First-principles data

NaTaTe2 in P63/mmc
functional: r2SCAN+rVV10
bulk modulus: 55 GPa

AlGeO2(AsO4) in P1
functional: r2SCAN meta-GGA
bulk modulus: 37 GPa